DFT results

With PBEsol, we obtain for a (110) film of Ta2NbRu2Cu (about 8 Å thick, with Ni for the outermost Ru) an average nearest-neighbor distance of 2.503 Å, a thickness between the outermost atoms of 6.632 Å and a distance from a substituent to the closest unsubstituted atom of the slab of 2.386 Å. With HSE06, we obtain for ZrTiNb2Mn8 in P3m1 (remark: doubtful: the cell isn't fully relaxed) a DOS within ~0.4 eV of EF of 0.760 states/eV per atom. With r2SCAN, we obtain for a (11-20)-oriented surface of YZnAsO in R-3m (5.9 Å thick layer) a specific surface energy of 0.93 J/m2. Calculations on Te incorporated on the S sublattice (TeS) (next to 2 Cd and 2 Zn) in Cd3Zn3S2Se4 in Pm (1 in every 4 substituted) with HSE06 (remark: doubtful: it includes the strain energy of another functional's geometry) yield a substitutional energy of 0.82 eV. Calculations on a neutral O interstitial in Sr4RuFe3O12 in P4/mmm (40-atom cell) with r2SCAN (remark: doubtful) yield a DOS within ~0.4 eV of EF of 0.181 states/eV per atom and a net spin magnetisation per cell of 29.96 Bohr magnetons. With r²SCAN+D3(BJ)+SOC, we obtain for a (0001)-oriented surface of D024 ZrPt3 in P63/mmc (6.9 Å thick layer) a DOS within ~0.2 eV of EF of 0.643 states/eV per atom. Calculations on B incorporated on the P sublattice (BP) in BaIrP in P213 (1 in every 8 substituted) with HISS yield a DOS within ~0.4 eV of EF of 0.350 states/eV per atom. With MS-PBEl, we obtain for Au incorporated on the Pt sublattice (AuPt) in PtNiGe2 in P21/m (25% Au-doped) a DOS within ~0.4 eV of EF of 0.361 states/eV per atom. With PET-OMat-S (machine-learned potential), we obtain for a neutral vacancy on the Zn sublattice (VZn) (site 2 of 2) in MgHgZn2Te4 in R3m (32-atom supercell, elemental reference states) a ΔEf of 1.99 eV. Calculations on Rh incorporated on the Cr sublattice (RhCr) in MoSi2-type Cr2Al (1 in every 18 substituted) with AM05 (remark: doubtful: it includes the strain energy of another functional's geometry) yield a substitutional energy of -0.93 eV. With HSE06, we obtain for Ge incorporated on the O sublattice (GeO) (site 4 of 5) in pseudowollastonite-type SrSiO3 (1 in every 18 substituted) a calculated max. energy gap near EF of 2.010 eV, a calculated E_LUMO − E_HOMO of 2.010 eV, a net spin magnetisation per cell of 2 Bohr magnetons and a largest atomic spin magnetic moment of 0.539 Bohr magnetons. With r2SCAN, we obtain for Mg substituting for Ag in SrAg3Al2 in P6/mmm (1 in 18) a cell parameter a of 5.780 Å, a unit-cell parameter c of 4.284 Å, an average distance from the dopant site to its 8 nearest neighbors of 2.859 Å and a per-atom volume change ΔV/V0 of 0.686 %.